{"formula": "4-layer GaS slab stacked AbbA BaaB AccA CaaC from bottom to top", "case": "site order: bottom to top, uppercase = anion", "xc": "rev-vdW-DF2 with spin-orbit coupling", "remark": "not checked against measurements", "avg. ESP at layer 2 atoms minus avg. ESP at layer 1 atoms (bottom-up numbering) [mV]": 7.5, "avg. ESP at layer 3 atoms minus avg. ESP at layer 2 atoms (bottom-up numbering) [mV]": -16.6, "avg. ESP at layer 4 atoms minus avg. ESP at layer 3 atoms (bottom-up numbering) [mV]": -7.6}